- bare NiAl(110) surface, surface Al atom (bonded to 6 Ni and 2 Al, and to F of the adsorbate; 0.1 Å above the adsorbate-free surface's top heavy atom) beside reacted CF2 (split into CF (on Al and Ni) and F (on Al)), surface concentration Γ = 1.08 nm⁻²: r²SCAN+rVV10 (remark: other products may be lower) shortest Al–Ni bond 2.48 Å, d_max(Al–Ni) 2.66 Å, smallest bond length d(Al–Al) 2.76 Å, d_max(Al–Al) 2.80 Å, Al–F bond length to the adsorbate 1.89 Å